Ta(CH3)2(NH) adsorbed on N-terminated ε-TaN(10-11)
functional: rev-vdW-DF2
d_min(Ta–N), adsorbate Ta to surface N: 2.12 angstrom
shortest adsorbate-surface Ta-Ta bond length: 2.77 angstrom
d_min(C–Ta), adsorbate C to surface Ta: 2.45 angstrom
d_min(H–Ta), adsorbate H to surface Ta: 2.13 angstrom
d_min(N–Ta), adsorbate N to surface Ta: 2.16 angstrom
largest Ta-C bond length inside the adsorbate: 2.22 angstrom